First-principles data

r²SCAN+rVV10 gives Ge2 Sb1 Sc1 Te5 (space group P3m1, No. 156) a me* of 0.22 mₑ.
r2SCAN meta-GGA predicts that BaSc2SnO6 (space group R32) has a me* of 0.45 mₑ.
LAK predicts that O4 Sc1 Ta1 (space group P-4m2, No. 115) (at 2.5 GPa) (remark: doubtful) has a me* of 0.73 mₑ.
In the lab, unstrained SnO2 (P42/mnm) shows an electron mass of 0.3 m_e (density-of-states). DFT (PBE) predicts that SnO2 (space group I4/m) (+1.6% uniaxial strain along [001]) has a me* of 0.29 mₑ.
PBE+D3(BJ) predicts that NaCu3O2 (space group R-3m) (at 2.5 GPa) has a me* of 2.44 mₑ.
RPBE predicts that ordered KCl0.5Br0.5 (space group P4/mmm, No. 123) (at 1.5 GPa) has a me* of 0.45 mₑ.
DFT (PBEsol) predicts that Al1 Bi1 O6 Sc2 (space group R3, No. 146) has a me* of 0.94 mₑ.
optB88-vdW gives low kalsilite (KAlSiO4) a me* of 0.49 mₑ.
DFT (PBE) gives a sheet of Sb2S3 (+2.4% biaxial strain in its plane) a me* of 0.22 mₑ.
PBE+D3 gives inverse spinel Mg2SnO4 (space group Imma, No. 74) (+4.5% shear strain between [010] and [001]) a me* of 0.29 mₑ.
PBE+D3(BJ) predicts that ordered SnS1.25Se0.75 (space group Cm, No. 8) (remark: doubtful) has a me* of 0.33 mₑ.
DFT-LDA gives B1 Ca3 N3 (space group P4/mmm, No. 123) (+0.75% uniaxial strain along [100]) a me* of 0.36 mₑ.
DFT (PBE) predicts that O8 Sn1 Ti2 Zr1 (space group Imm2, No. 44) has a me* of 0.78 mₑ.
DFT (PBEsol) predicts that Ga2GeSiO7 (space group Cm) has a me* of 0.32 mₑ.
r2SCAN meta-GGA predicts that Al2 La1 O6 Y1 (space group P4/mmm, No. 123) has a me* of 0.53 mₑ.
mBJ predicts that Ga1 O6 Sn2 Ta1 (space group P4/mmm, No. 123) (remark: doubtful) has a me* of 0.54 mₑ.